First-principles data

crystal, symmetry, method, result
LaRhIn, "P2₁/m, #11", r²SCAN, average La Bader charge 1.38 e; average Rh Bader charge -1.32 e; average In Bader charge -0.06 e
Tl₃CeBi₃Se₈, "R3̄m, #166", r²SCAN+rVV10, principal component of the electric field gradient at the thallium site -6.36 ×10²¹ V/m²; (Vxx − Vyy)/Vzz at the Tl site 0.21; principal component of the electric field gradient at the bismuth site 5.70 ×10²¹ V/m²; (Vxx − Vyy)/Vzz at the Bi site 0.32; Bi quadrupolar coupling magnitude 58.2 MHz; maximum bismuth nuclear quadrupole resonance (NQR) frequency 9.62 MHz
C₁₅H₁₀F₂O, "P1̄, #2", r²SCAN+rVV10, per-atom electron population of the occupied C(2p) states 2.8; occupied C 2p band center relative to the valence band maximum -4.88 eV; per-atom electron population of the occupied H(1s) states 0.7; occupied H 1s band center relative to the valence band maximum -5.86 eV; per-atom electron population of the occupied O(2p) states 4.6; occupied O 2p band center relative to the valence band maximum -3.00 eV
CsBa2Ni2H11, I4/mmm, r²SCAN shifted to the HSE06 gap, n∞ 2.62; electronic part of the relative permittivity (εel) 6.88; refractive index n (λ = 589 nm) 2.50; double refraction at long wavelengths 1.291; birefringence at 589 nm 0.683; threshold energy for direct absorption of 1 per micrometer 1.11 eV